DFT results

crystal	space group	case	functional	remark	result
hexagonal La2O3	P-3m1	C on La's site, net spin 0 μB at charge +1 and 1 μB at charge 0	HSE06	one charge is never the lowest (negative U); from an extrapolated curve; such values missed their lab check	Franck–Condon relaxation energy in charge state 0 after a vertical transition from charge state +1 1.09 eV; Huang–Rhys factor in charge state 0, starting from the geometry of charge state +1 38
4H-CSi	P6<sub>3</sub>mc	(Si<sub>C</sub> + H<sub>i</sub>) complex, C site with quasi-cubic stacking, spin magnetic moments of 0 μB in the +1 charge state and 1 μB in the 0 charge state, with the 0 state in a metastable atomic configuration	HISS	one charge is never the lowest (negative U); such values missed their lab check	Franck–Condon relaxation energy in charge state +1 after a vertical transition from charge state 0 0.84 eV; Huang–Rhys factor in charge state +1, starting from the geometry of charge state 0 12; energy of the effective phonon mode at charge +1, 1D configuration coordinate for the +1/0 transition 70 meV; Franck–Condon relaxation energy in charge state 0 after a vertical transition from charge state +1 0.79 eV; Huang–Rhys factor in charge state 0, starting from the geometry of charge state +1 11; energy of the effective phonon mode at charge 0, 1D configuration coordinate for the +1/0 transition 68 meV
ordered Hf<sub>0.5</sub>Zr<sub>0.5</sub>O<sub>2</sub>	Pc	point defect Ta<sub>Hf</sub>, net magnetization 0 μB (q = -3), 1 μB (q = -4)	DD-r2SCAN	from an extrapolated curve; such values missed their lab check	Franck–Condon relaxation energy in charge state -4 after a vertical transition from charge state -3 0.87 eV; Huang–Rhys factor in charge state -4, starting from the geometry of charge state -3 46
wurtzite AlN	P6<sub>3</sub>mc	point defect Ti<sub>Al</sub>, net magnetization 0 μB (q = +1), 1 μB (q = 0)	r²SCAN	such values missed their lab check	Franck–Condon relaxation energy in charge state +1 after a vertical transition from charge state 0 0.80 eV; Huang–Rhys factor in charge state +1, starting from the geometry of charge state 0 10; energy of the effective phonon mode at charge +1, 1D configuration coordinate for the +1/0 transition 72 meV; Franck–Condon relaxation energy in charge state 0 after a vertical transition from charge state +1 0.79 eV; Huang–Rhys factor in charge state 0, starting from the geometry of charge state +1 11; energy of the effective phonon mode at charge 0, 1D configuration coordinate for the +1/0 transition 67 meV
beta-Ga<sub>2</sub>O<sub>3</sub>	-	(Fe<sub>Ga</sub> + H<sub>i</sub>) complex, at the Ga site with 6 O neighbors (average distance 2.00 Å), spin moment 5 μB in the +1 charge state and 4 μB in the 0 charge state, with the +1 charge state in a metastable structure	r²SCAN	from an extrapolated curve; such values missed their lab check	Franck–Condon relaxation energy in charge state 0 after a vertical transition from charge state +1 0.78 eV; Huang–Rhys factor in charge state 0, starting from the geometry of charge state +1 16
wurtzite GaN	-	(P<sub>N</sub> + Ga<sub>i</sub>) complex, net magnetization 1 μB (q = +2), 0 μB (q = +1)	HSE06	one charge is never the lowest (negative U); such values missed their lab check	Franck–Condon relaxation energy in charge state +2 after a vertical transition from charge state +1 0.88 eV; Huang–Rhys factor in charge state +2, starting from the geometry of charge state +1 43; energy of the effective phonon mode at charge +2, 1D configuration coordinate for the +2/+1 transition 18 meV; Franck–Condon relaxation energy in charge state +1 after a vertical transition from charge state +2 0.85 eV; Huang–Rhys factor in charge state +1, starting from the geometry of charge state +2 34; energy of the effective phonon mode at charge +1, 1D configuration coordinate for the +2/+1 transition 22 meV
rutile O<sub>2</sub>Sn	-	point defect Mn<sub>Sn</sub>, net magnetization 3 μB (q = 0), 4 μB (q = -1)	DD-r2SCAN	such values missed their lab check	Franck–Condon relaxation energy in charge state 0 after a vertical transition from charge state -1 1.11 eV; Huang–Rhys factor in charge state 0, starting from the geometry of charge state -1 20; energy of the effective phonon mode at charge 0, 1D configuration coordinate for the 0/-1 transition 51 meV; Franck–Condon relaxation energy in charge state -1 after a vertical transition from charge state 0 1.21 eV; Huang–Rhys factor in charge state -1, starting from the geometry of charge state 0 23; energy of the effective phonon mode at charge -1, 1D configuration coordinate for the 0/-1 transition 48 meV
diamond cubic Si	Fd-3m	Zn on Si's site next to Zn on Si's site, net spin 2 μB at charge 0 and 1 μB at charge -1	HSE06	the spin is unsure; such values missed their lab check	Franck–Condon relaxation energy in charge state 0 after a vertical transition from charge state -1 0.06 eV; Huang–Rhys factor in charge state 0, starting from the geometry of charge state -1 2.5; energy of the effective phonon mode at charge 0, 1D configuration coordinate for the 0/-1 transition 22 meV; Franck–Condon relaxation energy in charge state -1 after a vertical transition from charge state 0 0.05 eV; Huang–Rhys factor in charge state -1, starting from the geometry of charge state 0 2.4; energy of the effective phonon mode at charge -1, 1D configuration coordinate for the 0/-1 transition 22 meV
rhombohedral perovskite AlLaO<sub>3</sub>	-	point defect Cu<sub>Al</sub>, net magnetization 0 μB (q = +2), 1 μB (q = +1)	HISS	the spin is unsure; a lower electronic state was found; such values missed their lab check	Franck–Condon relaxation energy in charge state +2 after a vertical transition from charge state +1 0.85 eV; Huang–Rhys factor in charge state +2, starting from the geometry of charge state +1 17; energy of the effective phonon mode at charge +2, 1D configuration coordinate for the +2/+1 transition 40 meV; Franck–Condon relaxation energy in charge state +1 after a vertical transition from charge state +2 1.00 eV; Huang–Rhys factor in charge state +1, starting from the geometry of charge state +2 20; energy of the effective phonon mode at charge +1, 1D configuration coordinate for the +2/+1 transition 43 meV
zinc-blende Si<sub>0.5</sub>Ge<sub>0.5</sub>	-	(B<sub>Ge</sub> + V<sub>Si</sub>) complex, ordered-alloy cell, N↑ − N↓ equivalent to 0 μB with defect charge +1 and 1 μB with defect charge 0	r²SCAN	one charge would lose its carrier to a band; depends on the cell's size; such values missed their lab check	Franck–Condon relaxation energy in charge state +1 after a vertical transition from charge state 0 0.07 eV; Huang–Rhys factor in charge state +1, starting from the geometry of charge state 0 6.9; energy of the effective phonon mode at charge +1, 1D configuration coordinate for the +1/0 transition 10 meV; energy of the effective phonon mode at charge 0, 1D configuration coordinate for the +1/0 transition 10 meV
diamond (C)	-	point defect O<sub>C</sub>, net magnetization 0 μB (q = +2), 1 μB (q = +1)	HISS	such values missed their lab check	Franck–Condon relaxation energy in charge state +2 after a vertical transition from charge state +1 0.43 eV; Huang–Rhys factor in charge state +2, starting from the geometry of charge state +1 9.9; energy of the effective phonon mode at charge +2, 1D configuration coordinate for the +2/+1 transition 44 meV; Franck–Condon relaxation energy in charge state +1 after a vertical transition from charge state +2 1.32 eV; Huang–Rhys factor in charge state +1, starting from the geometry of charge state +2 16; energy of the effective phonon mode at charge +1, 1D configuration coordinate for the +2/+1 transition 83 meV
monoclinic HfO<sub>2</sub>	-	(Lu<sub>Hf</sub> + V<sub>O</sub>) complex, O site with 3 Hf ligands, mean bond length 2.08 Å, net spin moment 0 μB when the charge is -1 and 1 μB when it is -2	HSE06	the pair isn't bound at some charges; such values missed their lab check	Franck–Condon relaxation energy in charge state -1 after a vertical transition from charge state -2 0.82 eV; Huang–Rhys factor in charge state -1, starting from the geometry of charge state -2 20; energy of the effective phonon mode at charge -1, 1D configuration coordinate for the -1/-2 transition 32 meV; energy of the effective phonon mode at charge -2, 1D configuration coordinate for the -1/-2 transition 31 meV
m-O<sub>2</sub>Zr	-	point defect Tc<sub>Zr</sub>, net magnetization 1 μB (q = -2), 2 μB (q = -3)	DD-r2SCAN	the spin is unsure; a lower electronic state was found; one charge is never the lowest (negative U); from an extrapolated curve; such values missed their lab check	Franck–Condon relaxation energy in charge state -3 after a vertical transition from charge state -2 2.28 eV
bixbyite In2O3	Ia-3	Mg on In's site next to a vacancy of In, on the In site with 6 O neighbours at a mean 2.18 Å and the In site with 6 O neighbours at a mean 2.19 Å, net spin 2 μB at charge 0 and 1 μB at charge -1	HISS	such values missed their lab check	Franck–Condon relaxation energy in charge state 0 after a vertical transition from charge state -1 1.55 eV; Franck–Condon relaxation energy in charge state -1 after a vertical transition from charge state 0 2.03 eV
CaF2	Fm-3m	Na on Ca's site, net spin 2 μB at charge +1 and 1 μB at charge 0	HSE06	from an extrapolated curve; such values missed their lab check	Franck–Condon relaxation energy in charge state +1 after a vertical transition from charge state 0 2.74 eV; Huang–Rhys factor in charge state +1, starting from the geometry of charge state 0 63
zinc-blende InP	F-43m	point defect Ag<sub>In</sub>, net magnetization 1 μB (q = -1), 0 μB (q = -2)	HSE06	such values missed their lab check	Franck–Condon relaxation energy in charge state -1 after a vertical transition from charge state -2 0.12 eV; Huang–Rhys factor in charge state -1, starting from the geometry of charge state -2 8.3; energy of the effective phonon mode at charge -1, 1D configuration coordinate for the -1/-2 transition 12 meV; Franck–Condon relaxation energy in charge state -2 after a vertical transition from charge state -1 0.13 eV; Huang–Rhys factor in charge state -2, starting from the geometry of charge state -1 8.8; energy of the effective phonon mode at charge -2, 1D configuration coordinate for the -1/-2 transition 13 meV
alpha-Al<sub>2</sub>O<sub>3</sub>	-	point defect Ni<sub>Al</sub>, net magnetization 1 μB (q = 0), 2 μB (q = -1)	r²SCAN	such values missed their lab check	Franck–Condon relaxation energy in charge state 0 after a vertical transition from charge state -1 1.09 eV; Huang–Rhys factor in charge state 0, starting from the geometry of charge state -1 14; energy of the effective phonon mode at charge 0, 1D configuration coordinate for the 0/-1 transition 64 meV; Franck–Condon relaxation energy in charge state -1 after a vertical transition from charge state 0 1.21 eV; Huang–Rhys factor in charge state -1, starting from the geometry of charge state 0 16; energy of the effective phonon mode at charge -1, 1D configuration coordinate for the 0/-1 transition 65 meV
C-type O<sub>3</sub>Y<sub>2</sub>	-	point defect Zr<sub>Y</sub>, at the Y site with 6 O neighbors (average distance 2.28 Å), spin moment 0 μB in the +1 charge state and 1 μB in the 0 charge state, with the +1 charge state in a metastable structure	HSE06	such values missed their lab check	Franck–Condon relaxation energy in charge state +1 after a vertical transition from charge state 0 1.26 eV; Huang–Rhys factor in charge state +1, starting from the geometry of charge state 0 30; energy of the effective phonon mode at charge +1, 1D configuration coordinate for the +1/0 transition 38 meV; energy of the effective phonon mode at charge 0, 1D configuration coordinate for the +1/0 transition 36 meV
2H-MoS<sub>2</sub>	P6<sub>3</sub>/mmc	point defect H<sub>i</sub>, net magnetization 0 μB (q = +1), 1 μB (q = 0)	r²SCAN	from an extrapolated curve; such values missed their lab check	Franck–Condon relaxation energy in charge state 0 after a vertical transition from charge state +1 0.45 eV
alpha-quartz O<sub>2</sub>Si	P3<sub>2</sub>21	(C<sub>Si</sub> + V<sub>O</sub>) complex, net magnetization 1 μB (q = -1), 0 μB (q = -2)	r²SCAN	it has rearranged away from the named sites; one charge would lose its carrier to a band; such values missed their lab check	Franck–Condon relaxation energy in charge state -1 after a vertical transition from charge state -2 1.38 eV; Huang–Rhys factor in charge state -1, starting from the geometry of charge state -2 46; energy of the effective phonon mode at charge -1, 1D configuration coordinate for the -1/-2 transition 24 meV; Franck–Condon relaxation energy in charge state -2 after a vertical transition from charge state -1 1.20 eV; Huang–Rhys factor in charge state -2, starting from the geometry of charge state -1 36; energy of the effective phonon mode at charge -2, 1D configuration coordinate for the -1/-2 transition 26 meV